crystal, symmetry, system, theory, remark, result
CsYSnCl₆, P312, "point defect Se(Cl), doped with 2.78% selenium", r²SCAN, -, average distance from the impurity site to the 2 nearest atoms 2.704 Å
Rb₂GeAs₂, Ibam, "point defect S(As), substitution level 1/12", HSE06, doubtful: a label or description may not fit the structure that was computed, average distance from the impurity site to the 2 nearest atoms 2.759 Å
Rb₂Sb₂Al₂O₇, P3̄m1, "point defect Cl(O) (5-fold site), substitution level 1/14", HSE06, -, average distance from the impurity site to the 2 nearest atoms 2.613 Å; ΔV/V (per-atom volumes) 3.487 %
Hg₃ZrSe₂Cl₆, P2₁/c, "point defect Ga(Hg) (site 1 of 2), doped with 8.33% gallium", r²SCAN+D3(BJ), doubtful: a label or description may not fit the structure that was computed, average distance from the impurity site to the 2 nearest atoms 2.538 Å
Ba₂FeNbO₆ (BFN), Fm3̄m, "point defect Cl(O), substitution level 1/24", r²SCAN, not the ground state, average distance from the impurity site to the 2 nearest atoms 2.384 Å; ΔV/V (per-atom volumes) 4.157 %
ferroelectric RDP (RDP), -, "point defect S(O) (next to 1 H and 1 P), substitution level 1/16", r²SCAN, doubtful, average distance from the impurity site to the 2 nearest atoms 1.969 Å
Ba₂F₅, Ibam, "point defect Se(F) (site 2 of 3), substitution level 1/20", r²SCAN, -, average distance from the impurity site to the 2 nearest atoms 1.921 Å; ΔV/V (per-atom volumes) 16.75 %
KTaO₃ (KTO), Pm3̄m, "point defect S(O), doped with 4.17% sulfur", HSE06, -, average distance from the impurity site to the 2 nearest atoms 2.386 Å; ΔV/V (per-atom volumes) 7.016 %
Cs₂CdS₂, Ibam, "point defect Cl(S), substitution level 1/12", HSE06, doubtful: the result may have an error that comes from the set-up or the analysis, average distance from the impurity site to the 2 nearest atoms 3.292 Å
Cu₂C₃S₃, P1̄, "point defect Ga(C) (site 1 of 3), substitution level 1/12", r²SCAN, -, average distance from the impurity site to the 2 nearest atoms 1.940 Å; ΔV/V (per-atom volumes) 2.062 %
Co4N, Pm-3m, "Cd substituting for Co (14-fold site), 6.25% Cd", PBEsol, -, average distance from the impurity site to the 2 nearest atoms 2.119 Å; ΔV/V (per-atom volumes) 4.958 %
SiO₂ (silicon dioxide), P6₃22, "point defect Br(O) (site 1 of 2), substitution level 1/24", HSE06, -, average distance from the impurity site to the 2 nearest atoms 2.438 Å; ΔV/V (per-atom volumes) 2.111 %
AgF3, Im-3, "O substituting for F, 1 in 24", r²SCAN, -, average distance from the impurity site to the 2 nearest atoms 1.968 Å; ΔV/V (per-atom volumes) -5.091 %
delafossite LaCuO2, R-3m, "Cd substituting for Cu, 25% Cd", r²SCAN, doubtful, average distance from the impurity site to the 2 nearest atoms 2.105 Å
Ca₃InO, Pm3̄m, "point defect Na(Ca), doped with 16.7% sodium", r²SCAN, "doubtful: the k-mesh, or the interpolation on it, may be too coarse", average distance from the impurity site to the 2 nearest atoms 2.689 Å
CsNa₂F₃, Immm, "point defect Br(F) (6-fold site), substitution level 1/15", PBEsol, -, average distance from the impurity site to the 2 nearest atoms 2.760 Å; ΔV/V (per-atom volumes) 7.569 %